DFT results

amorphous phase of InGaZnO4 (3 K/ps quench), In atom (bonded to 5 O; 2.51 Å from the defect) at an O vacancy holding two H (charge 0; as two H on metals; the missing O was bonded to 1 In, 1 Ga and 2 Zn; nearest metals Ga at 1.9 Å, Zn at 2.2 Å, In at 2.4 Å, Zn at 2.5 Å and Ga at 3.5 Å) / r²SCAN (remark: not checked against measurements; a learned potential made the glass; with the core hole its sign may differ) / In 1s XPS binding energy shift (initial-state approximation) referenced to the mean of all In sites in the defect-free film 0.52 eV / In 1s binding energy shift without final-state effects, relative to the same atom in the absence of the defect 0.01 eV
amorphous phase of In-Ga-Zn-O with 2:1:1 cation stoichiometry, In atom (bonded to 6 O; 3.89 Å from the defect) at interstitial H (charge -1; as a hydroxyl; nearest metals In at 2.5 Å, In at 2.7 Å, Zn at 2.8 Å, Zn at 2.8 Å and In at 2.9 Å) / r²SCAN (remark: not checked against measurements; a learned potential made the glass; the structure isn't a minimum in HSE06; metals trap two of the electrons, and in HSE06 such forms are almost never as stable as charge +1; includes a lasting rearrangement of the glass; without the cell's charged background, about 0.2 eV higher per unit of positive charge; with the core hole its sign may differ) / In 1s XPS binding energy shift (initial-state approximation) referenced to the mean of all In sites in the defect-free film -0.26 eV / In 1s binding energy shift without final-state effects, relative to the same atom in the absence of the defect 0.28 eV
non-crystalline In-Ga oxide of metal composition In:Ga = 3:1, In atom (bonded to 6 O; to 5 O without the defect; 2.71 Å from the defect) at interstitial H (charge +1; as a hydroxyl; nearest metals In at 2.5 Å, In at 2.7 Å, In at 2.7 Å, In at 2.9 Å and In at 3.2 Å) / r²SCAN (remark: not checked against measurements; a learned potential made the glass; without the cell's charged background, about 0.2 eV higher per unit of positive charge; with the core hole its sign may differ) / In 1s XPS binding energy shift (initial-state approximation) referenced to the mean of all In sites in the defect-free film -0.03 eV / In 1s binding energy shift without final-state effects, relative to the same atom in the absence of the defect 0.13 eV
amorphous In-Ga-Zn oxide (In:Ga:Zn = 4:1:1), In atom (neighbours O at 2.06, 2.07, 2.10, 2.18, 2.29 and 2.54 Å; nearest metal Zn at 3.07 Å), defect-free, quenched sample 1 / r²SCAN (remark: not checked against measurements; a learned potential made the glass) / In 1s XPS binding energy shift (initial-state approximation) referenced to the mean of all In sites in the defect-free film -0.10 eV
non-crystalline In-Ga oxide of metal composition In:Ga = 1:1, In atom (bonded to 5 O; 3.37 Å from the defect) at interstitial H (charge -1; as a hydroxyl; nearest metals Ga at 2.3 Å, In at 2.5 Å, In at 2.8 Å, In at 3.1 Å and In at 3.4 Å) / r²SCAN (remark: not checked against measurements; a learned potential made the glass; metals trap two of the electrons, and in HSE06 such forms are almost never as stable as charge +1; includes a lasting rearrangement of the glass; without the cell's charged background, about 0.2 eV higher per unit of positive charge; with the core hole its sign may differ) / In 1s XPS binding energy shift (initial-state approximation) referenced to the mean of all In sites in the defect-free film -0.15 eV / In 1s binding energy shift without final-state effects, relative to the same atom in the absence of the defect 0.18 eV